| formula | space group | case | theory | remark | result |
|---|---|---|---|---|---|
| orthorhombic Ti2HfSiS8 | Pmmm | 1/1 superlattice | PBE | - | electronic density of states near the Fermi level (within about 0.4 eV) 0.185 states/eV per atom |
| BN | - | sheet, two layers, turned 180°, N over a hollow | r2SCAN+rVV10 | - | binding energy per unit area between the two layers 0.305 J/m² |
| GeSb2Te4 | - | sheet, 2L, parallel orientation, Te eclipsing Te | rev-vdW-DF2 | - | unit-cell parameter a 4.238 Å; nearest-neighbor distance averaged over all atoms 2.982 Å; thickness d from the bottommost to the topmost atom 26.17 Å; spacing d between monolayer centers in the bilayer 15.03 Å |
| orthorhombic Na2Mg2SbAs | Pmma | 1/1 superlattice | PET-MAD-S 1.6 (machine-learned potential) | - | average volume per atom 25.0 Å³/atom |
| tetragonal CoNiSi4 | P4/mmm | - | PBE | - | electronic density of states near the Fermi level (within about 0.4 eV) 0.200 states/eV per atom |
| NiClBr | - | sheet, 180°-twisted bilayer, Cl-on-Cl stacking | PBE+D3(BJ) | - | theoretical band gap E_g 0.45 eV |
| HfCoNi | Imma | 1 + 1 superlattice | optB88-vdW | doubtful: it includes the strain energy of another functional's geometry | formation energy -0.44 eV/atom |
| CsRbO2 | Pmmn | 3 + 3 superlattice | HSE06@PBE | - | theoretical band gap E_g 3.49 eV |
| tetragonal Li2Ag4SnGe | P4/nmm | 2/2 superlattice | PET-OMat-S (machine-learned potential) | - | average volume per atom 17.7 Å³/atom |
| GaTe | - | sheet, 2L, parallel orientation, Te eclipsing Te | PBE0@PBE | - | theoretical minimum direct band gap 2.808 eV |
| hexagonal Li2CuAgF4 | P-6m2 | 1/1 superlattice | PET-MAD-S 1.6 (machine-learned potential) | - | highest zone-center phonon frequency of the computed cell 483.8 cm⁻¹ |
| NbS2 | - | sheet | LDA | - | work function Φ 6.27 eV |
| monoclinic ScAlIn2N4 | P2/c | 2/2 superlattice | PBE | - | density 6.439 g/cm^3; nearest-neighbor distance averaged over all atoms 2.175 Å; unit-cell parameter a 5.516 Å; b lattice parameter 6.414 Å; lattice parameter c 5.519 Å; interaxial angle β in the conventional cell 109.1 deg |
| TiGeSi | F222 | - | PBE | - | unit-cell parameter a 4.935 Å; b lattice parameter 8.471 Å; lattice parameter c 8.699 Å; density 5.428 g/cm^3; nearest-neighbor distance averaged over all atoms 2.596 Å; mean nearest-neighbour (NN) distance of titanium for a coordination number of 10 2.742 Å |
| orthorhombic InAlAsP | Pmm2 | - | PBEsol | - | unit-cell parameter a 4.068 Å; b lattice parameter 4.094 Å; lattice parameter c 5.771 Å; density 4.280 g/cm^3; nearest-neighbor distance averaged over all atoms 2.451 Å; mean nearest-neighbour (NN) distance of aluminum for a coordination number of 4 2.430 Å |
| SnSe2 | - | sheet, 180°-twisted bilayer, Se-on-Se stacking | r2SCAN | - | E_vac − E_VBM 6.26 eV |